Calculated properties

We ran revPBE on the (110) facet of AlPtCo<sub>2</sub> (Pmmm, #47) (8.5-Å-thick slab) (remark: doubtful: it includes the strain energy of another functional's geometry) and found that its specific surface energy is 1.47 J/m². When the (0001) surface of hexagonal LaCl3 (P63/m) (8.8 Å film) is calculated with HSE06, the electron affinity is 2.29 eV. When FeBi<sub>2</sub>ScO<sub>6</sub> (R3, #146) is calculated with HSE06 (remark: not the ground state), the magnetic moment is 0.50 μ_B/atom. We ran r²SCAN on a neutral As vacancy defect in Al<sub>3</sub>GaAsSb<sub>3</sub> (R3m, #160) (vs. pure elements, 32 atoms/cell) and found that its energy of formation is 3.94 eV. We ran PBEsol on a neutral O vacancy defect (site 2 of 2) in ZnSb<sub>2</sub>O<sub>6</sub> (P4<sub>2</sub>/mnm, #136) (36 atoms per supercell) and found that its average outward displacement of the defect's nearest neighbors is -0.007 angstrom and its largest atomic shift in the host crystal is 0.103 angstrom. When a neutral Ge antisite on the Si site (site 2 of 9) in GeSi<sub>9</sub> (Cm, #8) (30-atom supercell, Si-rich conditions) is calculated with PET-OMAD-S (machine-learned potential), the energy of formation is -0.01 eV. When Ni<sub>3</sub>Ti<sub>3</sub>BSi<sub>2</sub> (P-62m, #189) is calculated with r²SCAN, the computed band gap E<sub>g</sub> is 0.00 eV. We ran LDA on a neutral Cd vacancy defect in Zn<sub>3</sub>CdS<sub>2</sub>Se<sub>2</sub> (P3m1, #156) (32 atoms per supercell) (remark: doubtful) and found that its net μ<sub>spin</sub> per cell is 0.131 μ_B and its highest spin moment of any atom is 0.023 μ_B. When the (100) facet of Al<sub>2</sub>BaTe<sub>4</sub> (I422, #97) (12.7-Å-thick slab) is calculated with PBEsol, the specific surface energy is 0.22 J/m². We ran WC on a Pd substitutional on Ru in AgIrRu<sub>2</sub> (Pmmm, #47) (25% Pd-doped) and found that its N(E) within ~0.4 eV of E<sub>F</sub> is 1.133 states/eV per atom. When CaNi2Si2 (I4/mmm) is calculated with LDA, the N(E) within ~0.2 eV of E<sub>F</sub> is 0.595 states/eV per atom. When the (001) facet of galena (PbS) (Fm-3m, #225) (9.0-Å-thick slab) is calculated with WC, the electron affinity is 3.53 eV. In the lab, PbS (Fm-3m) shows an electron affinity of 4.6 eV (300 K).